gas-phase ion-pair formation e⁻ + phenol → Ph⁺ + OH⁻ + e⁻ by ωB97M-V//ωB97X-D3(BJ) (remark: not checked against measurements) → thermodynamic energy threshold E_thr at 0 K 11.16 eV
gas-phase DI channel e⁻ + MoO2(NH2)2 → 2e⁻ + MoO(NH2)2⁺ + O by r²SCAN-D4//ωB97X-D3(BJ) (remark: not checked against measurements) → thermodynamic energy threshold E_thr at 0 K 13.83 eV
gas-phase DEA reaction GeBr2I + e⁻ → GeBr2⁻ + I by r²SCAN-D4//ωB97X-D3(BJ) (remark: not checked against measurements) → thermodynamic energy threshold E_thr at 0 K -0.61 eV
the gas-phase dissociative electron attachment e⁻ + HtBu-amd → (CH3)3CNHC(CH2)NC(CH3)3⁻ + H, parent molecule: N,N'-di-tert-butylacetamidine by r²SCAN-D4//ωB97X-D3(BJ) (remark: not checked against measurements) → thermodynamic energy threshold E_thr at 0 K 2.59 eV
the gas-phase dissociative electron attachment e⁻ + SiH2MeCl → SiH2Me⁻ + Cl by PBE0-D3(BJ)//ωB97X-D3(BJ) (remark: not checked against measurements) → thermodynamic energy threshold E_thr at 0 K 3.69 eV
the gas-phase dissociative ionization e⁻ + Si(OMe)3(StBu) → Si(OMe)2(StBu)⁺ + OCH3 + 2 e⁻ by ωB97M-V//ωB97X-D3(BJ) (remark: not checked against measurements) → thermodynamic energy threshold E_thr at 0 K 10.86 eV
Ir⁻ + F channel of DEA to gaseous IrF by PBE0-D3(BJ)//ωB97X-D3(BJ) (remark: not checked against measurements; includes a large, rough spin-orbit shift) → thermodynamic energy threshold E_thr at 0 K 2.53 eV
gas-phase electron-impact dissociative ionization VOF3 + e⁻ → F⁺ + VOF2 + 2e⁻ by r²SCAN-D4//ωB97X-D3(BJ) (remark: not checked against measurements) → thermodynamic energy threshold E_thr at 0 K 22.89 eV
gas-phase dissociative electron attachment e⁻ + RhCp(thf) → Rh(thf) + Cp⁻, thf: tetrahydrofuran by ωB97M-V//ωB97X-D3(BJ) (remark: not checked against measurements; a ground state's spin is unsure) → thermodynamic energy threshold E_thr at 0 K 1.62 eV
gas-phase ion-pair formation e⁻ + [LiH]2 → LiH⁺ (as loosely held pieces) + LiH⁻ + e⁻ by ωB97M-V//ωB97X-D3(BJ) (remark: not checked against measurements) → thermodynamic energy threshold E_thr at 0 K 9.53 eV
gas-phase ion-pair dissociation e⁻ + AlFBr → AlF⁺ + Br⁻ + e⁻ by ωB97M-V//ωB97X-D3(BJ) (remark: not checked against measurements) → thermodynamic energy threshold E_thr at 0 K 8.51 eV
gas-phase electron-impact dissociative ionization SnF3Cl + e⁻ → F⁺ + SnF2Cl + 2e⁻ by CCSD(T)//ωB97X-D3(BJ) (remark: not checked against measurements) → thermodynamic energy threshold E_thr at 0 K 22.03 eV
gas-phase dissociative electron attachment e⁻ + TeMeCl → TeCl + CH3⁻ by r²SCAN-D4//ωB97X-D3(BJ) (remark: not checked against measurements) → thermodynamic energy threshold E_thr at 0 K 2.17 eV
the gas-phase dissociative ionization e⁻ + SiFClBr → SiClBr⁺ + F + 2 e⁻ by B2GP-PLYP-D3(BJ)//ωB97X-D3(BJ) (remark: not checked against measurements) → thermodynamic energy threshold E_thr at 0 K 13.96 eV
electron-impact cracking of ZnH(NH2) gas to ZnH⁺ + NH2 + 2e⁻ by r²SCAN-D4//ωB97X-D3(BJ) (remark: not checked against measurements) → thermodynamic energy threshold E_thr at 0 K 11.55 eV
the gas-phase dissociative ionization e⁻ + IrOBr3 → IrOBr2⁺ + Br + 2 e⁻ by PBE0-D3(BJ)//ωB97X-D3(BJ) (remark: not checked against measurements) → thermodynamic energy threshold E_thr at 0 K 11.08 eV
gas-phase dissociative electron attachment e⁻ + GaH2Me → GaH2 + CH3⁻ by B2GP-PLYP-D3(BJ)//ωB97X-D3(BJ) (remark: not checked against measurements) → thermodynamic energy threshold E_thr at 0 K 3.23 eV
gas-phase dissociative ionization e⁻ + PhNO2 → Ph + NO2⁺ + 2 e⁻, parent molecule: nitrobenzene by B2GP-PLYP-D3(BJ)//ωB97X-D3(BJ) (remark: this method's mean absolute error is over its lab check's limit) → thermodynamic energy threshold E_thr at 0 K 12.59 eV
the gas-phase dissociative ionization e⁻ + WO2Me → W(O)Me + O⁺ + 2 e⁻ by PBE0-D3(BJ)//ωB97X-D3(BJ) (remark: not checked against measurements) → thermodynamic energy threshold E_thr at 0 K 21.10 eV
loss of I⁻ from NbI3 on gas-phase electron attachment to leave neutral NbI2 by r²SCAN-D4//ωB97X-D3(BJ) (remark: not checked against measurements) → thermodynamic energy threshold E_thr at 0 K 0.02 eV
the gas-phase ion-pair formation e⁻ + Sn(NEtMe)3 → Sn(NEtMe)2⁻ + NEtMe⁺ (rearranged) + e⁻ by B2GP-PLYP-D3(BJ)//ωB97X-D3(BJ) (remark: not checked against measurements) → thermodynamic energy threshold E_thr at 0 K 5.52 eV
ReO3⁻ + NH2⁺ ion-pair channel of gas-phase ReO3(NH2) under electron impact by ωB97M-V//ωB97X-D3(BJ) (remark: not checked against measurements) → thermodynamic energy threshold E_thr at 0 K 11.43 eV
the gas-phase dissociative electron attachment e⁻ + NbF5(CO) → NbF4(CO)⁻ + F by PBE0-D3(BJ)//ωB97X-D3(BJ) (remark: not checked against measurements) → thermodynamic energy threshold E_thr at 0 K 2.73 eV
gas-phase dissociative electron attachment e⁻ + Ge(NHMe)(NEtMe) → Ge(NEtMe) + NHMe⁻ by ωB97M-V//ωB97X-D3(BJ) (remark: not checked against measurements) → thermodynamic energy threshold E_thr at 0 K 2.89 eV